Calculated properties

Ga<sub>2</sub>SeS (space group P6<sub>3</sub>mc, No. 186), under biaxial strain of -1% in the (0001) plane; BLYP+D3(BJ); reciprocal of the direction-averaged inverse hole effective mass: 0.256 m_e; elastic strain energy: 1.570 meV atom⁻¹; average in-plane stress (tensile positive): -1.113 GPa
NiAs-type manganese monoselenide, under biaxial strain of +1% in the (0001) plane; DFT-PBEsol; largest single-site spin moment (m<sub>max</sub>): 3.843 μ_B; elastic strain energy: 1.037 meV atom⁻¹; average in-plane stress (tensile positive): 0.958 GPa